| Formula | Functional | Remark | Thermochemical onset at 0 K [eV] |
|---|---|---|---|
| Se(NH2)⁻ formation by electron attachment to gas-phase SeBr(NH2) with loss of a neutral bromine atom | B2GP-PLYP-D3(BJ)//ωB97X-D3(BJ) | not checked against measurements | 0.74 |
| gas-phase electron-impact dissociative ionization e + SF3 → SF2⁺ + F + 2e | r2SCAN-D4//ωB97X-D3(BJ) | not checked against measurements | 12.65 |